Calculated properties

crystal  symmetry  system  functional  remark  surface energy γ [J/m2]
(023)-oriented AsHf2Zr surface  Cmcm  -  r2SCAN meta-GGA  -  2.04
(100)-oriented B2Fe6Si surface  Immm  -  r2SCAN meta-GGA  -  2.41
YZr2N3  P-3m1  (01-12) surface  DFT-LDA  -  1.63
(100)-oriented zinc monoarsenide surface  Pbca  -  r2SCAN+rVV10  -  0.74
(113)-oriented InMgPt surface  Pnma  -  r2SCAN+rVV10  -  1.31
(100)-oriented BaLu2Te4 surface  Pnma  -  r2SCAN+rVV10  -  0.57
(201)-oriented Ge2Ta3 surface  P4/mbm  -  r2SCAN meta-GGA  -  1.76
(010)-oriented PdTbY2 surface  Pnma  -  r2SCAN meta-GGA  -  1.12
(10-17)-oriented InMg2O6Sb surface  R3  -  r2SCAN meta-GGA  may be polar  1.62
(001)-oriented LaPd6Te2 surface  I4mm  -  r2SCAN meta-GGA  -  0.37
NaMo3S3  P63/m  (31-40) surface  r2SCAN meta-GGA  perhaps lowered by a distortion  0.22
(001)-oriented Mg5NbRh6 surface  Cmmm  -  r2SCAN meta-GGA  -  1.82